DFT results

compound; symmetry; functional; remark; Ru₃Co₃Cu₂–Ru₃Co₃Ni₂ mixing energy (Pmm2 endmembers as reference) [meV atom⁻¹]
Ru₃Co₃CuNi; Pmm2; HSE06; doubtful: it includes the strain energy of another functional's geometry; 10.82